{"compound": "BaSr2Zn", "space_group": "C2/m", "system": "Cd substituting for Zn, 1 in 8", "method": "r2SCAN+SOC", "remark": "doubtful: it includes the strain energy of another functional's geometry", "substitution energy [eV]": -0.33}
{"compound": "In3BN4", "space_group": "P-43m, No. 215", "system": "substitutional Ge on the B site, 1 of 8 replaced", "method": "HSE06", "remark": "doubtful: it includes the strain energy of another functional's geometry", "substitution energy [eV]": 0.14}
{"compound": "ScVO4", "space_group": "Cmcm, No. 63", "system": "substitutional Ta on the vanadium site, 1 of 6 replaced", "method": "PET-MAD-S 1.6+D3(BJ) (machine-learned potential)", "substitution energy [eV]": -1.06}
{"compound": "H6AlO4I", "space_group": "C2/c", "system": "Te substituting for I, 1 in 4", "method": "AM05", "remark": "doubtful: it includes the strain energy of another functional's geometry", "substitution energy [eV]": 2.49}
{"compound": "Ti2IrRhCo2Al2", "space_group": "P-4m2", "system": "Cu substituting for Co (site 1 of 2), 1 in 8", "method": "HSE06", "remark": "doubtful: it includes the strain energy of another functional's geometry", "substitution energy [eV]": 1.17}
{"compound": "scheelite-type CaMoO4", "space_group": "I41/a", "system": "Ti substituting for Mo, 1 in 8", "method": "PBEsol", "substitution energy [eV]": 2.27}
{"compound": "Hf4MoC3N2", "space_group": "R-3m, No. 166", "system": "substitutional O on the N site, 1 of 6 replaced", "method": "HSE06", "remark": "doubtful: it includes the strain energy of another functional's geometry", "substitution energy [eV]": -1.44}
{"compound": "CuHfP2", "space_group": "P4/nmm", "system": "Co substituting for Cu, 1 in 8", "method": "HSE06", "substitution energy [eV]": -0.10}
{"compound": "Ca2Pt3PdSi4", "space_group": "C222, No. 21", "system": "substitutional Ge on the Si site (site 2 of 3), 1 of 12 replaced", "method": "HSE06", "substitution energy [eV]": 0.39}
{"compound": "YIn6GaN8", "space_group": "P-42m, No. 111", "system": "substitutional Hg on the In site (site 3 of 3), 1 of 12 replaced", "method": "r2SCAN+rVV10", "substitution energy [eV]": 3.47}
{"compound": "TiNiAl2", "space_group": "P3m1, No. 156", "system": "substitutional Au on the Ni site, 1 of 9 replaced", "method": "SevenNet-0 (machine-learned potential)", "substitution energy [eV]": -0.07}
{"compound": "MgY4Zn2Al", "space_group": "R-3m, No. 166", "system": "substitutional La on the Y site (14-fold site), 1 of 16 replaced", "method": "r2SCAN-L", "remark": "doubtful: it includes the strain energy of another functional's geometry", "substitution energy [eV]": 0.24}
{"compound": "chalcopyrite CuAlS2", "system": "substitutional Ge on the Al site, 1 of 8 replaced", "method": "LDA", "remark": "doubtful: it includes the strain energy of another functional's geometry", "substitution energy [eV]": 2.89}
{"compound": "Ga3AlAs4", "space_group": "P-4m2", "system": "Se substituting for As (next to 2 Al and 2 Ga), 1 in 16", "method": "SOGGA", "remark": "doubtful", "substitution energy [eV]": 0.28}
{"compound": "Co2Zr3Si4", "space_group": "C2/m", "system": "Sc substituting for Zr (13-fold site), 1 in 9", "method": "r2SCAN", "substitution energy [eV]": 0.01}
{"compound": "PtCu3Al3", "space_group": "R3m, No. 160", "system": "substitutional Zn on the Al site (next to 9 Al and 3 Pt), 1 of 12 replaced", "method": "PET-MAD-S 1.6 (machine-learned potential)", "substitution energy [eV]": 0.43}
{"compound": "Fe4TiSi3", "space_group": "P4/mmm, No. 123", "system": "substitutional P on the Si site (site 1 of 3), 1 of 12 replaced", "method": "r2SCAN+rVV10", "substitution energy [eV]": 1.14}
{"compound": "AlVO4", "space_group": "P2/c, No. 13", "system": "substitutional Mg on the Al site, 1 of 4 replaced", "method": "r2SCAN+D3(BJ)-ATM", "substitution energy [eV]": 2.87}
{"compound": "scheelite-type BaWO4", "system": "substitutional Cs on the Ba site, 1 of 4 replaced", "method": "HSE06", "substitution energy [eV]": 6.60}
{"compound": "MnFeSi4", "space_group": "P4/mmm, No. 123", "system": "substitutional Ge on the Si site (next to 4 Mn and 1 Si), 1 of 36 replaced", "method": "SevenNet-0 (machine-learned potential)", "substitution energy [eV]": 0.43}
{"compound": "Ti4Mo3Al9", "space_group": "P4/mmm, No. 123", "system": "substitutional vanadium on the Ti site (site 2 of 3), 1 of 8 replaced", "method": "PBEsol", "substitution energy [eV]": 0.45}
{"compound": "YSc2InN4", "space_group": "Pmmm", "system": "Ga substituting for In, 1 in 4", "method": "PET-OMat-S+D3(BJ) (machine-learned potential)", "substitution energy [eV]": -0.40}
{"compound": "PtTe", "space_group": "R-3m, No. 166", "system": "substitutional Ir on the Pt site, 1 of 14 replaced", "method": "PET-MAD-S 1.6 (machine-learned potential)", "remark": "doubtful: it includes the strain energy of another functional's geometry", "substitution energy [eV]": 0.89}
{"compound": "AuCu2GaTe4", "space_group": "I-42m", "system": "Zn substituting for Ga, 1 in 4", "method": "MACE-MPA-0 (machine-learned potential)", "substitution energy [eV]": 0.41}
{"compound": "K2SrBe2F8", "space_group": "R-3m, No. 166", "system": "substitutional Ga on the Be site, 1 of 8 replaced", "method": "r2SCAN-L", "remark": "doubtful: it includes the strain energy of another functional's geometry", "substitution energy [eV]": 5.07}
{"compound": "FePt6Cu", "space_group": "P4/mmm, No. 123", "system": "substitutional Ru on the Fe site, 1 of 4 replaced", "method": "r2SCAN+rVV10", "substitution energy [eV]": 1.25}
{"compound": "Mn2AlB2", "space_group": "P4/mbm, No. 127", "system": "substitutional Fe on the Mn site, 1 of 12 replaced", "method": "PBEsol", "substitution energy [eV]": 0.24}
{"compound": "MoN", "space_group": "P6_3/mmc, No. 194", "system": "substitutional Pb on the Mo site (site 2 of 2), 1 of 16 replaced", "method": "r2SCAN", "substitution energy [eV]": 6.44}
{"compound": "rutile GeO2", "space_group": "P4_2/mnm, No. 136", "system": "substitutional Te on the O site, 1 of 32 replaced", "method": "MACE-MPA-0 (machine-learned potential)", "substitution energy [eV]": 8.40}
{"compound": "hexagonal LiO", "system": "substitutional Mg on the Li site (site 2 of 2), 1 of 16 replaced", "method": "r2SCAN", "substitution energy [eV]": 0.11}
{"compound": "Al4HfZr2C6", "space_group": "R3m, No. 160", "system": "substitutional Cd on the Al site (site 2 of 4), 1 of 16 replaced", "method": "SevenNet-0 (machine-learned potential)", "substitution energy [eV]": 2.94}
{"compound": "Cd3SSeTe", "space_group": "P6_3mc, No. 186", "system": "substitutional P on the S site, 1 of 6 replaced", "method": "r2SCAN+rVV10", "remark": "doubtful: it includes the strain energy of another functional's geometry", "substitution energy [eV]": 2.18}